Computed values

crystal, space group, system, method, remark, result
rhombohedral ordered Ta₀.₈Nb₀.₂C, R3̄m, -, PET-MAD-S 1.6 (machine-learned potential), -, lowest optical phonon at the zone centre (negative if imaginary) 75.01 cm⁻¹
monoclinic Cl₂Se₃, P2₁/c, "uniaxial ε_[100] = +2.4%, ε⊥ = 0", PBEsol+D3(BJ), doubtful, hole mass (harmonic mean over directions) 1.427 m_e
rhombohedral ordered ZnS₀.₅Te₀.₅, R3m, -, DFT-PBEsol, -, density 5.136 g/cm³; mean distance to the nearest neighbour 2.400 Å; lattice constant a 4.047 Å; lattice constant c 19.86 Å; mean distance from the Zn site to its 4 nearest neighbours 2.485 Å
trigonal AgCu, P3m1, -1.5% biaxial strain parallel to (112̄0), DFT-r2SCAN, -, strain normal to the (11-20) plane 1.717 %